Crystal, Space group, Method, Calculated electronic band gap [eV]
trigonal CsNa₂Cl₃, P3̄m1, hybrid DFT (HSE06), 5.91
GaAlAs2, P3m1, GW (G0W0@r²SCAN), 1.81